First-principles data

formula; theory; remark; theoretical insulator gap [eV]
interface between Sr₀.₉Si₀.₁O₀.₉₄N₀.₁ and ML WS₂; dielectric-dependent PBE0; "a learned potential made the glass; this method failed its lab check"; 2.962
interface between Si₀.₆Ti₀.₄O₁.₇₁N₀.₁₉ and 4H-SiC; dielectric-dependent PBE0; a learned potential made the glass; 6.007
interface between Sc₀.₆Y₀.₄O₁.₅ and 4H-SiC; dielectric-dependent PBE0; a learned potential made the glass; 5.809
interface between Zn₀.₇La₀.₃O₀.₈₄N₀.₂₁ and 4H-SiC; dielectric-dependent PBE0; a learned potential made the glass; 3.027
interface between B₀.₇Hf₀.₃O₁.₆₅ and GaN; dielectric-dependent PBE0; a learned potential made the glass; 8.390
interface between Ga₀.₉La₀.₁O₁.₂₉N₀.₁₄ and 4H-SiC; dielectric-dependent PBE0; a learned potential made the glass; 4.497
interface between P₀.₇Ta₀.₃O₂.₅ and 3C-SiC; dielectric-dependent PBE0; "a learned potential made the glass; this method failed its lab check"; 6.701
interface between AlBO₃ and GaN; dielectric-dependent PBE0; a learned potential made the glass; 8.482
interface between Y₀.₉Ti₀.₁O₁.₅₅ and 4H-SiC; dielectric-dependent PBE0; a learned potential made the glass; 5.743
interface between Hf₀.₉Ba₀.₁O₁.₉ and Si; dielectric-dependent PBE0; "a learned potential made the glass; this method failed its lab check"; 6.055
interface between ZrO₂ and ML MoSe₂; dielectric-dependent PBE0; "a learned potential made the glass; this method failed its lab check"; 5.448
interface between Y₀.₉Ge₀.₁O₁.₅₅ and GaN; dielectric-dependent PBE0; a learned potential made the glass; 5.668
interface between Ho₀.₆Hf₀.₄O₁.₇ and GaN; dielectric-dependent PBE0; "a learned potential made the glass; 4f levels left out"; 6.016
amorphous Si1O0.8N0.8 on InGaP2; dielectric-dependent PBE0; "a learned potential made the glass; this method failed its lab check"; 6.428
interface between Ti₀.₈Si₀.₂O₁.₇₁N₀.₁₉ and 4H-SiC; dielectric-dependent PBE0; a learned potential made the glass; 4.662
interface between Al₀.₉Sn₀.₁O₀.₉₄N₀.₄ and GaN; dielectric-dependent PBE0; a learned potential made the glass; 4.395
amorphous Al2O3 on AlGaAs2; dielectric-dependent PBE0; "a learned potential made the glass; this method failed its lab check"; 7.250
amorphous Zr0.8Ti0.2O2 on GaN; dielectric-dependent PBE0; a learned potential made the glass; 5.281
amorphous Al0.5In0.5O1.09N0.27 on GaN; dielectric-dependent PBE0; a learned potential made the glass; 3.071
interface between La₀.₉Ti₀.₁O₀.₉₄N₀.₄ and 4H-SiC; dielectric-dependent PBE0; a learned potential made the glass; 3.196
amorphous Hf0.6Ti0.4O1.45N0.36 on GaN; dielectric-dependent PBE0; a learned potential made the glass; 4.028
interface between P₀.₈Be₀.₂O₂.₂ and InAlAs₂; dielectric-dependent PBE0; "a learned potential made the glass; this method failed its lab check"; 9.479
amorphous Ga0.7La0.3O1.5 on GaN; dielectric-dependent PBE0; a learned potential made the glass; 5.066
interface between La₀.₉Ti₀.₁O₁.₅₅ and GaN; dielectric-dependent PBE0; a learned potential made the glass; 5.115
amorphous Si0.6Zr0.4O1.71N0.19 on 4H-SiC; dielectric-dependent PBE0; a learned potential made the glass; 6.633
interface between Al₀.₉Er₀.₁O₁.₅ and GaN; dielectric-dependent PBE0; "a learned potential made the glass; 4f levels left out"; 7.152
interface between Al₀.₅B₀.₅O₁.₀₉N₀.₂₇ and GaN; dielectric-dependent PBE0; a learned potential made the glass; 6.955
interface between Y₀.₇Si₀.₃O₁.₆₅ and GaN; dielectric-dependent PBE0; a learned potential made the glass; 6.551
interface between Be₀.₈Ta₀.₂O₁.₃ and GaN; dielectric-dependent PBE0; a learned potential made the glass; 6.942
interface between P₀.₇Y₀.₃O₁.₆N₀.₄ and GaN; dielectric-dependent PBE0; a learned potential made the glass; 7.468
amorphous Y0.8Sr0.2O1.4 on Si; dielectric-dependent PBE0; "a learned potential made the glass; this method failed its lab check"; 5.302
interface between Nb₂O₅ and ML WS₂; dielectric-dependent PBE0; "a learned potential made the glass; this method failed its lab check"; 5.268